hexagonal MoP, Ru_Mo, 1-in-27 replacement
functional: r2SCAN+SOC
remark: doubtful
ΔE_sub: 0.85 eV

Ga4AlN3P2 (C2), Zn substituting for Ga (4-fold site), 1 in 12
functional: PBEsol
ΔE_sub: 1.35 eV

L12 Ni₃Sn, Ru_Sn, 1-in-8 replacement
functional: r2SCAN
ΔE_sub: 1.51 eV

Sn₃S₃Se₂Te (P1), I_Te, 1-in-4 replacement
functional: SG4
remark: doubtful: it includes the strain energy of another functional's geometry
ΔE_sub: -0.70 eV

bcc Nb, Sb_Nb, 1-in-54 replacement
functional: r2SCAN+rVV10
remark: doubtful
ΔE_sub: -1.09 eV

Cd₄HgS₄Se (P1), As_S (site 4 of 4), 1-in-16 replacement
functional: r2SCAN+D3(BJ)-ATM
remark: doubtful: it includes the strain energy of another functional's geometry
ΔE_sub: 2.10 eV

chalcopyrite CuInS2 (I-42d), B substituting for Cu, 1 in 8
functional: r2SCAN
remark: doubtful
ΔE_sub: 2.99 eV

Cd₃ZnS₂Te₂ (Pm), P_S (next to 4 Cd), 1-in-8 replacement
functional: HSE06
remark: doubtful: it includes the strain energy of another functional's geometry
ΔE_sub: 2.45 eV

Ca₂Pt₃PdSi₄ (C222), Sb_Si (site 2 of 3), 1-in-12 replacement
functional: r2SCAN
ΔE_sub: 1.09 eV

Zr₅Ge₄ (P6₃/mcm), Sc_Zr (8-fold site), 1-in-20 replacement
functional: PBEsol
ΔE_sub: 0.33 eV

tetragonal BaWO₄, Cu_W, 1-in-4 replacement
functional: r2SCAN
remark: doubtful
ΔE_sub: 13.10 eV

tetragonal PtS, Zr_Pt, 1-in-16 replacement
functional: PBEsol
ΔE_sub: -1.08 eV

Zn2Ga (I4/mmm), Cd substituting for Ga, 1 in 9
functional: WC
remark: doubtful: it includes the strain energy of another functional's geometry
ΔE_sub: 0.31 eV

La₂Pt₄NiGa₃ (C222), Si_Ga (5-fold site), 1-in-9 replacement
functional: HSE06
ΔE_sub: -0.63 eV

tungstenite (WS₂) (P6₃/mmc), La_W, 1-in-8 replacement
functional: r2SCAN+rVV10
ΔE_sub: 2.88 eV

chalcopyrite CdSiP₂, Sb_Si, 1-in-8 replacement
functional: LDA
remark: doubtful: it includes the strain energy of another functional's geometry
ΔE_sub: 2.26 eV

CaIn₅O₈ (F4̄3m), Sn_In (4-fold site), 1-in-20 replacement
functional: HSE06
remark: doubtful
ΔE_sub: 0.35 eV

ThSi2-type YSi₂ (I4₁/amd), Bi_Si, 1-in-20 replacement
functional: PBEsol
ΔE_sub: 1.84 eV

InAl₄PAs₄ (R3m), Ge_As (site 3 of 4), 1-in-16 replacement
functional: r2SCAN
ΔE_sub: 1.97 eV

6R-TaSe₂ (R3m), Ba_Ta (site 2 of 2), 1-in-8 replacement
functional: r2SCAN+SOC
remark: doubtful: it includes the strain energy of another functional's geometry
ΔE_sub: 2.33 eV

Ti₂Sn₂S₅Se₃ (Cm), N_S (site 3 of 4), 1-in-10 replacement
functional: r2SCAN
ΔE_sub: 2.11 eV

CsPbCO₃F (P6̄m2), Si_C, 1-in-6 replacement
functional: MACE-MPA-0 (machine-learned potential)
remark: doubtful: the cell's symmetry or starting geometry may have kept it from a lower structure
ΔE_sub: -1.30 eV

Zr₃PtPd₂Al₃ (P31m), Au_Pd, 1-in-6 replacement
functional: MACE-MPA-0 (machine-learned potential)
ΔE_sub: 0.33 eV

Mn5Si3-type Y₅Si₃, Sr_Y (15-fold site), 1-in-20 replacement
functional: r2SCAN+SOC
remark: doubtful: it includes the strain energy of another functional's geometry
ΔE_sub: 1.08 eV

LaBiAl₂O₆ (Imm2), Ti_Bi, 1-in-4 replacement
functional: r2SCAN+D3(BJ)-ATM
ΔE_sub: -3.16 eV

MgCd₂Hg₂Te₅ (Cm), Au_Hg (site 1 of 2), 1-in-6 replacement
functional: HSE06
ΔE_sub: 1.24 eV

L12 TiPt₃ (Pm3̄m), Y_Pt, 1-in-24 replacement
functional: PBEsol
ΔE_sub: 1.27 eV

Sc4InAlN6 (P2/m), Pb substituting for Al, 1 in 4
functional: PET-OMat-S (machine-learned potential)
ΔE_sub: 4.99 eV

Cd₂HgS₃ (Cm), P_S (site 2 of 6), 1-in-18 replacement
functional: PBEsol
ΔE_sub: 2.07 eV

In3GaAl2As6 (Pm), Ge substituting for Al (site 2 of 2), 1 in 4
functional: LDA
remark: doubtful: it includes the strain energy of another functional's geometry
ΔE_sub: 1.54 eV

stibnite Sb₂S₃, As_Sb (3-fold site), 1-in-16 replacement
functional: r2SCAN+D3(BJ)
ΔE_sub: 0.51 eV

Pb₆S₅Se (P3̄m1), I_S (site 2 of 3), 1-in-15 replacement
functional: AM05
remark: doubtful: it includes the strain energy of another functional's geometry
ΔE_sub: 0.69 eV